DFT results

1. Pd25Ge9 (space group P-3), Pt substituting for Pd (next to 3 Ge and 9 Pd), 1 in 25: HSE DOS near E_F (about ±0.4 eV) 0.330 states/eV per atom
2. BaScP2O8 (space group No. 164), neutral Li(i), 36 atoms/cell: r2SCAN+SOC DOS near E_F (about ±0.4 eV) 0.630 states/eV per atom
3. C15 TaV2: r²SCAN DOS near E_F (about ±0.4 eV) 1.391 states/eV per atom
4. Y3Pt2Au3 (space group No. 157), Zr(Y), substituted fraction x = 1/9: PBEsol+SOC DOS near E_F (about ±0.4 eV) 0.574 states/eV per atom
5. SnGe2 (space group No. 25), Bi(Sn) (site 2 of 4), substituted fraction x = 1/8: TASK DOS near E_F (about ±0.4 eV) 0.162 states/eV per atom
6. HfSc2PdCu2Zn3 (space group No. 38): GGA-PBEsol DOS near E_F (about ±0.4 eV) 0.743 states/eV per atom, mixing energy relative to Hf3PdCu2Zn3 and Sc3PdCu2Zn3 in the P-62m structure 3.375 meV atom⁻¹
7. V2Al3 (space group No. 83), Ge(Al) (next to 6 Al and 6 V), substituted fraction x = 1/18: mBEEF DOS near E_F (about ±0.4 eV) 0.648 states/eV per atom
8. La3Cu2Al3 (space group P21/m): HSE DOS near E_F (about ±0.4 eV) 0.572 states/eV per atom
9. VAu7Cu8 (space group No. 69), two solute atoms near each other: HSE DOS near E_F (about ±0.4 eV) 0.272 states/eV per atom
10. Ta4CoIr3Ge4 (space group No. 160): HSE (remark: doubtful: the average over energy may be far from the value at the Fermi level itself, and can even change the other way) DOS near E_F (about ±0.4 eV) 0.308 states/eV per atom
11. BaNi2Ge (space group No. 194), Sn(Ge), substituted fraction x = 1/8: vdW-DF2 DOS near E_F (about ±0.4 eV) 0.734 states/eV per atom
12. Sc2PdAu (space group No. 123): HSE12s DOS near E_F (about ±0.4 eV) 0.531 states/eV per atom
13. MgLaRh4 (space group No. 216), neutral V(Mg), 24 atoms/cell: HSE DOS near E_F (about ±0.4 eV) 0.627 states/eV per atom
14. Ru2BiPb3 (space group No. 12): HISS DOS near E_F (about ±0.4 eV) 0.321 states/eV per atom
15. Ca2FeIrO6 (space group C2/m): r2SCAN+rVV10 (remark: not the ground state) DOS near E_F (about ±0.4 eV) 0.268 states/eV per atom, spin polarization ratio near the Fermi energy -62.21 %, maximum local spin moment 3.951 μ_B
16. Ba2Pd3AgSb4 (space group No. 115), neutral V(Sb) (site 1 of 3), 30 atoms/cell: r²SCAN DOS near E_F (about ±0.4 eV) 0.442 states/eV per atom